Simulation summary

When the asymmetric 86° grain boundary (8 -9 1 5)/(4 -3 -1 -15) in hcp Ru is calculated with RPBE (remark: not checked against measurements), the grain-boundary energy γ$_{GB}$ is 2.08 J m⁻².
We ran RPBE on the Σ37 (610)[001] symmetric tilt grain boundary in fcc Ir (remark: the same calculation in r2SCAN missed its lab check) and found that its grain-boundary energy, γ$_{GB}$ is 1.726 J m⁻².
When the Σ25 (534)[11-2] symmetric tilt grain boundary in CsCl-type RuAl is calculated with RPBE (remark: not checked against measurements), the grain-boundary energy, γ$_{GB}$ is 1.233 J m⁻².
When the Σ25(534)[11$\bar{2}$] symmetric tilt GB in fcc Cu is calculated with GGA-PBEsol (remark: the same calculation in r2SCAN missed its lab check), the grain-boundary energy, γ$_{GB}$ is 0.924 J m⁻².
We ran GGA-PBEsol on the Σ3 (55$\bar{1}$)/(117) ATGB with a [1$\bar{1}$0] tilt axis in bcc-Mo (remark: the same calculation in r2SCAN missed its lab check) and found that its grain-boundary energy, γ$_{GB}$ is 1.554 J m⁻².
We ran RPBE on the asymmetric 27.8° grain boundary (2 -8 7)/(-10 4 1) (Σ13) in fcc Rh (remark: not checked against measurements) and found that its grain-boundary energy γ$_{GB}$ is 1.25 J m⁻².
When the Σ41 (443)[1-10] symmetric tilt grain boundary in fcc Al is calculated with r²SCAN (remark: this method missed its lab check), the grain-boundary energy γ$_{GB}$ is 0.496 J m⁻² and the excess volume per area, ΔV/A is 0.28 angstrom.